[HSE12] Sc3GeSe2 (space group Immm), -3% uniaxial strain along [100] (remark: without LO-TO splitting): highest Γ-point phonon frequency = 278 cm⁻¹
[GAM] cubic In4As3Bi (space group P-43m, No. 215): V/N = 34.0 Å3/atom
[r2SCAN] cubic Cs2BaSrF6 (space group Fm-3m, No. 225): average electron effective mass = 0.48 m₀
[TASK] monoclinic Cd2Si2P3Sb (space group C2, No. 5): harmonic mean of the directional hole effective masses = 0.241 m₀